DFT results

With r2SCAN+rVV10, we obtain for a surface Pt atom (bonded to 9 Pt, and to N of the adsorbate; 1.1 Å below the adsorbate-free surface's top heavy atom) beside reacted pyridine (split into C5H4N (on O and Pt) and H (on Pt)) on Pt(111) slab with a p(2×2) array of O adatoms in threefold fcc positions (¼ monolayer) (at a coverage of 0.94/nm²) (remark: other products may be lower) a shortest Pt–Pt bond length of 2.74 angstrom, a longest Pt-Pt bond distance of 2.87 angstrom and a Pt–N(ads) bond length of 2.07 angstrom.